Simulation summary

formula & space group & system & theory & remark & result \\
\hline
RuRh3Be16Al4 & P3m1 & - & r²SCAN & - & crystal density 4.84 g/cc; ΔE vs. competing phases 5 meV/atom; energy of cohesion 4.62 eV/atom; density of states at the Fermi level 0.12 per eV per atom \\
ordered ZnGa0.5Al1.5 & Cmcm & - & r²SCAN, from the Fermi surface & - & average Drude plasma frequency 8.37 eV \\
TaO(AsO4) & C2 & - & r²SCAN & - & electronic part of the relative permittivity (εel) 4.11; lowest Γ-point optical vibrational wavenumber 78 cm⁻¹; wavenumber of the highest vibrational mode at the Brillouin zone center with TO–LO splitting 1013 cm⁻¹; average frequency ω_avg of the polar lattice vibrations 226 cm⁻¹ \\
NbVO5 & P2_1/c & - & r²SCAN+U & - & net spin moment 0.0 μ_B/atom \\
C10H17 & P-1 & - & HSE06+D3 & - & calculated bandgap 3.7 eV \\
HgAl2SiSb4 & I-42m & - & r²SCAN & - & shear modulus 30 GPa; Young's modulus 76 GPa \\
CsFe4Te4 & Imm2 & - & r²SCAN+DMFT at 600 K with a fixed double counting & - & sensitivity of the electrical resistivity to a factor-of-ten decrease in the assumed scattering rate 2 %; DMFT power factor in the paramagnetic state at 600 K 0.1 μW/(cm K²); paramagnetic DMFT electronic thermal conductivity at 600 K 1.5 W/m-K \\
HgNbS2 & P6_3/mmc & - & rev-vdW-DF2 & - & ΔHf -0.9 eV/atom \\
LiLuPt3Be13 & P3m1 & - & r²SCAN & - & crystal density 8.13 g/cc; ΔE vs. competing phases 34 meV/atom; energy of cohesion 4.49 eV/atom \\
ZnSi7P2 & P-4m2 & - & HSE & - & cell volume per atom 20 Å3/atom \\
Tm2CuFeO6 & P2_1/c & - & r²SCAN+U with independent particles and r²SCAN+U's gap, at long wavelengths & - & Δn(ω→0) in the IPA 1.051; index of refraction n(λ → ∞) at the independent-particle level 3.44 \\
Ba3Nb3W2O15 & P4/m & - & r²SCAN & - & width of the transparency window above the lowest plasmon 1.84 eV; width of the photon-energy range with indefinite permittivity 0.00 eV; chroma √(a*² + b*²) 32; CIE 1976 lightness (L*) 21; colour coordinate a* 21; b* color value (+ yellow, − blue) -25 \\
BaSrMgMoO6 & F-43m & - & GGA-PBEsol & - & bulk modulus B0 137 GPa \\
KZnGaAl2P4 & R3m & temperature: 300 & Boltzmann equation in PET-MAD, on a structure that the potential relaxed and DFT didn't & - & relative coherence contribution to the lattice thermal conductivity at 300 K (BTE, machine-learned potential) 1.23 %; relative weight of the four-phonon channel in the scattering of phonons that carry heat, from MLIP-based Boltzmann transport at 300 K 14.4 %; phonon MFP at 50% of cumulative κL at 300 K from the Boltzmann transport equation with an MLIP 24.7 nm; aa component of the lattice thermal conductivity tensor at 300 K (phonon Boltzmann equation, ML interatomic potential) 13.08 W/m-K; lattice thermal conductivity κb at 300 K from BTE calculations with an ML potential 13.08 W/m-K; c-axis lattice thermal conductivity at 300 K from the Boltzmann transport equation with a machine-learned potential 1.78 W/m-K \\
CrIr2O6 & P4_2/mnm & double counting: following, bands: r2scan, kelvin: 600 & r²SCAN+DMFT at 600 K, paramagnetic, with an assumed rate for phonons & - & ρ (paramagnetic, DMFT, T = 600 K) 260 uOhm cm; thermopower S (DMFT, PM phase, 600 K) 4 uV/K \\
Rb4Re2O9 & P1 & - & r²SCAN & - & net spin moment 0.0 μ_B/atom \\
Dy2O2Se & P-3m1 & - & HSE & 4f levels left out & calculated bandgap 3.1 eV \\
CuTi3S6 & R-3 & (2-1-13) surface & r²SCAN & - & surface energy σ 0.4 J/m² \\
ordered KTa0.5Nb0.5O2 & P-6m2 & carriers: electrons, per-atom: 0.05 & r²SCAN & - & r2SCAN-calculated critical temperature for superconductivity at an electron doping level of 0.05 per atom 25.9 K; anisotropic Tc at a doping of 0.05 electrons per atom (r2SCAN) 27.8 K; r2SCAN electron-phonon coupling constant λ at a doping of 0.05 electrons per atom 1.79; ω_log (r2SCAN, electron doping of 0.05 e/atom) 14.3 meV \\
HfS3 & P2_1/m & - & r²SCAN+rVV10, averaged at 300 K & - & average hole effective mass 0.86 m_e \\
TlPaO3 & Pm-3m & - & r²SCAN & - & ΔHf -2.9 eV/atom \\
defect chalcopyrite ZnGa2S4 & - & - & r²SCAN & - & ΔHf -0.9 eV/atom \\
Ca4DyO5 & R-3m & - & r²SCAN & - & crystal density 4.88 g/cc; ΔE vs. competing phases 51 meV/atom; density of states at the Fermi level 0.10 per eV per atom \\
Fe2CoNi & Pmmm & - & r²SCAN & - & calculated bandgap 0.0 eV \\